Calculations on the dissociative attachment process e + PbH₄ → H + PbH₃⁻ in the gas phase with B2GP-PLYP-D3(BJ)//ωB97X-D3(BJ) (remark: not checked against measurements) yield a 0 K thermochemical threshold energy of 0.58 eV.

With r2SCAN-D4//ωB97X-D3(BJ), we obtain for the gas-phase dissociative electron attachment e⁻ + Y(OMe)3 → Y(OMe)2 + OCH3⁻ (remark: not checked against measurements) a 0 K thermochemical threshold energy of 3.10 eV.